Simulation summary

1. Y-Mg-Cu compound YMgCu$_4$ [F$\bar{4}$3m], crystal structure from r2SCAN: HSE ρ₀ × λ, isotropic constant electron mean free path 13.0 ×10⁻¹⁶ Ω m²
2. BaCd2 [Imma], r2SCAN structure, axes a < b < c: r2SCAN + SOC ρλ along the a axis at constant λ 27.1 ×10⁻¹⁶ Ω m², (ρ₀λ)_b, constant mean free path 34.1 ×10⁻¹⁶ Ω m², ρ₀λ product along c (constant mean free path approximation) 34.1 ×10⁻¹⁶ Ω m², ρ·λ (constant-MFP model, with ρ taken as 3/Tr σ) 31.4 ×10⁻¹⁶ Ω m²